Simulation summary

At the PET-OMat-S (machine-learned potential) level, the (110) surface of barium gallium silicide Ba$_3$Ga$_4$Si$_2$ in C2/m (12.1 Å thick layer) shows a surface energy of 0.65 J/m². According to HSE12s, the (11-20) surface of potassium cadmium bismuth chloride KCdBiCl$_6$ in P312 (10.4 Å thick layer) (remark: doubtful: it includes the strain energy of another functional's geometry) has a surface energy of 0.18 J/m². At the DFT-r2SCAN level, the intermetallic Pt$_4$ZnAl$_3$ (100) surface in I4/mmm (8.0 Å thick layer) shows a surface energy of 1.50 J/m². According to SevenNet-0 (machine-learned potential), the (001) surface of UTcC2 in Pnma (11.0 Å film) has a surface energy of 2.11 J/m². According to DFT-r2SCAN, the ScCuOS (11-20) surface in R-3m (9.0 Å thick layer) has a surface energy of 0.85 J/m². At the DFT-r2SCAN level, the AlBAs$_2$ (100) surface in P-4m2 (5.5 Å thick layer) shows a surface energy of 0.98 J/m². At the HISS level, the (11-20) surface of hafnium oxide Hf$_3$O in P6$_3$22 (8.3 Å thick layer) (remark: doubtful: it includes the strain energy of another functional's geometry) shows a surface energy of 2.84 J/m². According to MACE-MPA-0 (machine-learned potential), the La$_2$AuP$_2$O (110) surface in C2/m (8.0 Å thick layer) has a surface energy of 1.09 J/m². According to r²SCAN+SOC, the (100) surface of Nb2WMo6 in C2/m (12.1 Å film) (remark: doubtful: it includes the strain energy of another functional's geometry) has a surface energy of 3.22 J/m². At the DFT-PBEsol level, the intermetallic Mg$_4$Sc$_3$Ag (110) surface in P4/mmm (4.9 Å thick layer) shows a surface energy of 1.05 J/m². At the DFT-HSE06 level, the intermetallic CaFeSn$_3$ (100) surface in I4mm (4.7 Å thick layer) (remark: doubtful: it includes the strain energy of another functional's geometry) shows a surface energy of 0.42 J/m². According to r²SCAN+SOC, the (101) surface of MoPt3Cu2 in P4/mmm (5.3 Å film) (remark: doubtful: it includes the strain energy of another functional's geometry) has a surface energy of 2.00 J/m². At the DFT-r2SCAN level, the InSbTe$_2$ (10-10) surface in R-3m (3.8 Å thick layer) shows a surface energy of 0.33 J/m². At the DFT-PBEsol level, the intermetallic Au$_8$In (100) surface in C2/m (8.6 Å thick layer) shows a surface energy of 1.10 J/m². According to PET-OMat-S (machine-learned potential), the (100) surface of MgPbSe2 in C2/m (16.2 Å film) has a surface energy of 0.47 J/m². At the DFT (LDA) level, the (110) surface of TiRuFeGe in F-43m (10.4 Å film) (remark: doubtful: it includes the strain energy of another functional's geometry) shows a surface energy of 2.62 J/m². According to DFT (LDA), the intermetallic NiAl$_2$ (100) surface in I4/mmm (8.0 Å thick layer) (remark: doubtful: it includes the strain energy of another functional's geometry) has a surface energy of 1.75 J/m². At the DFT-HSE06 level, the intermetallic PdAu$_4$Ag$_4$ (001) surface in I4/mmm (6.0 Å thick layer) (remark: doubtful: it includes the strain energy of another functional's geometry) shows a surface energy of 1.00 J/m². At the DFT-PBEsol level, the intermetallic MnNi$_3$Ga (110) surface in C2/c (7.8 Å thick layer) shows a surface energy of 2.24 J/m². According to DFT-HSE06, the intermetallic Ta$_3$W$_2$Mo (11-20) surface in P3m1 (4.6 Å thick layer) (remark: doubtful: it includes the strain energy of another functional's geometry) has a surface energy of 3.09 J/m². According to WC, the intermetallic Au$_2$Cu (010) surface in Pnma (4.0 Å thick layer) (remark: doubtful: it includes the strain energy of another functional's geometry) has a surface energy of 1.64 J/m². According to r²SCAN+rVV10, the (11-20) surface of lanthanum copper indium oxide LaCu$_2$InO$_4$ in P-3m1 (5.4 Å thick layer) has a surface energy of 0.91 J/m². At the DFT-r2SCAN level, the (001) surface of TiPdSi in Pnma (11.0 Å film) shows a surface energy of 2.37 J/m². According to DFT (LDA), the (101) surface of V3Mo2Rh in P4/mmm (5.7 Å film) (remark: doubtful: it includes the strain energy of another functional's geometry) has a surface energy of 3.41 J/m².